RbK2ReO4 [I-4]; DFT (PBEsol) (remark: doubtful); conduction-band effective mass: 2.73 m₀
Ba3Ca4O7 [Immm]; HSE06 hybrid DFT (remark: doubtful); conduction-band effective mass: 0.69 m₀